First-principles data

When Tb₂CuS₂O₁₂H₄ (P2₁/c, no. 14) (calculated at 300 K) is calculated with DFT (r2SCAN), the median free path ℓ of the phonons that carry heat is 21 nm, the median vg (heat carriers) is 2.5 km s⁻¹ and the median phonon scattering time for heat-carrying modes is 7.2 ps. When silver indium tungstate (AgInW₂O₈) (C2/c, no. 15) (calculated at 300 K) is calculated with DFT (r2SCAN), the median free path ℓ of the phonons that carry heat is 27 nm, the median vg (heat carriers) is 2.3 km s⁻¹ and the median phonon scattering time for heat-carrying modes is 10 ps. We ran DFT (r2SCAN) on RhLaSr₃O₆ (R-3c, no. 167) (calculated at 600 K) and found that its median free path ℓ of the phonons that carry heat is 9.0 nm, its median vg (heat carriers) is 2.7 km s⁻¹ and its median phonon scattering time for heat-carrying modes is 3.0 ps. When TbTlSe₂ (R-3m, no. 166) (calculated at 300 K) is calculated with r²SCAN+rVV10, the median free path ℓ of the phonons that carry heat is 9.4 nm, the median vg (heat carriers) is 1.6 km s⁻¹ and the median phonon scattering time for heat-carrying modes is 7.0 ps. We ran r²SCAN+rVV10 on CuHg2AlSe4 (I-4) (at 300 K) and found that its median free path ℓ of the phonons that carry heat is 23 nm, its median vg (heat carriers) is 1.6 km s⁻¹ and its median phonon scattering time for heat-carrying modes is 14 ps. When TiCrLaCaO₆ (Pc, no. 7) (calculated at 600 K) is calculated with r²SCAN+U, the median free path ℓ of the phonons that carry heat is 30 nm, the median vg (heat carriers) is 3.8 km s⁻¹ and the median phonon scattering time for heat-carrying modes is 5.4 ps. When KH₂PO₃S (Cm, no. 8) (calculated at 300 K) is calculated with DFT (r2SCAN), the median free path ℓ of the phonons that carry heat is 4.3 nm, the median vg (heat carriers) is 2.4 km s⁻¹ and the median phonon scattering time for heat-carrying modes is 2.1 ps. When In₂GeSe (I-42d, no. 122) (calculated at 300 K) is calculated with r²SCAN+rVV10, the median free path ℓ of the phonons that carry heat is 120 nm, the median vg (heat carriers) is 2.0 km s⁻¹ and the median phonon scattering time for heat-carrying modes is 60 ps. When La2ZrS5 (Pnma) (at 600 K) is calculated with DFT (r2SCAN), the median free path ℓ of the phonons that carry heat is 15 nm, the median vg (heat carriers) is 2.5 km s⁻¹ and the median phonon scattering time for heat-carrying modes is 4.3 ps. When RhGaCuO₄ (P4₁22, no. 91) (calculated at 600 K) is calculated with DFT (r2SCAN), the median free path ℓ of the phonons that carry heat is 32 nm, the median vg (heat carriers) is 3.1 km s⁻¹ and the median phonon scattering time for heat-carrying modes is 7.8 ps. We ran r²SCAN+rVV10 on Ca4As2Se (Fd-3m) (at 300 K) and found that its median free path ℓ of the phonons that carry heat is 51 nm, its median vg (heat carriers) is 2.0 km s⁻¹ and its median phonon scattering time for heat-carrying modes is 22 ps. We ran DFT (r2SCAN) on Sc₂Gd₂BaO₇ (P4₂/mnm, no. 136) (calculated at 600 K) and found that its median free path ℓ of the phonons that carry heat is 23 nm, its median vg (heat carriers) is 2.9 km s⁻¹ and its median phonon scattering time for heat-carrying modes is 7.4 ps. We ran DFT (r2SCAN) on CuSrBaO₃ (C2/m, no. 12) (calculated at 600 K) and found that its median free path ℓ of the phonons that carry heat is 16 nm, its median vg (heat carriers) is 2.8 km s⁻¹ and its median phonon scattering time for heat-carrying modes is 5.2 ps. We ran DFT (r2SCAN) on bixbyite thulium oxide (calculated at 600 K) and found that its median free path ℓ of the phonons that carry heat is 71 nm, its median vg (heat carriers) is 2.6 km s⁻¹ and its median phonon scattering time for heat-carrying modes is 22 ps. When LiRbSe (P4/nmm, no. 129) (calculated at 300 K) is calculated with r²SCAN+rVV10, the median free path ℓ of the phonons that carry heat is 15 nm, the median vg (heat carriers) is 1.9 km s⁻¹ and the median phonon scattering time for heat-carrying modes is 7.7 ps. We ran DFT (r2SCAN) on IrGe4 (P3121) (at 300 K) and found that its median free path ℓ of the phonons that carry heat is 80 nm, its median vg (heat carriers) is 2.5 km s⁻¹ and its median phonon scattering time for heat-carrying modes is 24 ps.